{"compound": "Si3H8(ad) → SiH3SiH2SiH2(ad) + H(ad) on Ni/Si-terminated NiSi(111) precovered with CH2CHCH2 at 1.7 × 10¹⁴ cm⁻²", "system": "lateral cell area: 1.16 nm²", "method": "optB88-vdW//rev-vdW-DF2", "remark": "the same calculation in rev-vdW-DF2 missed its lab check on clean surfaces' barriers; the saddle has no imaginary mode on a rigid slab; the saddle is mainly another motion than the bond's breaking; it binds differently on the clean surface", "energy of the transition state less that on the clean surface, both relative to the gas [eV]": -0.08}
{"compound": "SiH3N(CH3)2* → SiH2N(CH3)2* + H* on Si-terminated C54-TiSi2(111) with 8.8 Br/nm² preadsorbed", "system": "lateral cell area: 1.36 nm²", "method": "rev-vdW-DF2", "remark": "this method missed its lab check on clean surfaces' barriers; the layer has a lower arrangement that the search missed; the surface itself rearranges; the search may have missed a lower arrangement of the layer; may include a further rebuilding of the surface; the layer is metastable; it binds differently on the clean surface", "energy of the transition state less that on the clean surface, both relative to the gas [eV]": 1.93}
{"compound": "loss of one H atom from adsorbed Rh(CH2CHCH2)3 to the Rh(111) surface, leaving Rh(CH2CHCH2)2(CH2CHCH)* and H*, at a CH2CHCH2 precoverage of 1.9 per nm²", "system": "lateral cell area: 1.57 nm²", "method": "RPBE//rev-vdW-DF2", "remark": "the barrier may be far too high, as the path may not begin at the reactant's lowest pose; the clean surface was searched harder than the layer", "energy of the transition state less that on the clean surface, both relative to the gas [eV]": 0.37}
{"compound": "reaction NH* + O* → OH* + N* on Si-terminated CoSi2(111) precovered with 9.9 N per nm²", "system": "lateral cell area: 1.12 nm²", "method": "RPBE//rev-vdW-DF2", "remark": "the surface itself rearranges; the program warned about an electronic state; the layer rearranges into a higher form than its reference, and a lower one may exist; may include a further rebuilding of the surface", "energy of the transition state less that on the clean surface, both relative to the gas [eV]": -1.96}